GaAl2P2N (space group Imm2), (100) surface, 9.0 Å film / LDA / E_vac − E_CBM 4.6 eV
rhombohedral Mg₂TiGeO₆ (space group R3, no. 146), neutral antisite Ti on the Mg sublattice (Ti_{Mg}) (site 2 of 2), relative to the pure elements, supercell of 40 atoms / PBEsol / energy of formation 0.9 eV
monoclinic W₂Mo₂S₅Se₃ (space group Cm, no. 8), two-dimensional crystal, 2 ML / LDA (remark: doubtful) / E_vac − E_CBM 4.1 eV
rhombohedral NiPt (space group R3̄m, no. 166), (112̄0) facet, 6.7 Å thick film / PBEsol / workfunction 4.9 eV
CuAl2S4, Sn substituting for Al (4-fold site) in a sheet, 1 in 8 / PBEsol / substitution energy 2.1 eV
monoclinic GaAlAs₂ (space group Cm, no. 8), (010) facet, 10.1 Å thick film / PBEsol / average distance from each atom to its closest neighbor 2.447 Å / film thickness (nucleus to nucleus) 8.533 Å / shortest interatomic contact 2.425 Å
monoclinic WMoN (space group P2/m, no. 10), (110) facet, 7.4 Å thick film / PBE / surface energy 2.3 J/m^2
monoclinic PdNi₅Al₆ (space group C2/m, no. 12) / PBEsol / lattice constant a 8.211 Å / lattice constant b 5.783 Å / cell length c 6.469 Å / crystal density 6.397 g cm⁻³ / average distance from each atom to its closest neighbor 2.480 Å / conventional unit cell angle β 108.3 deg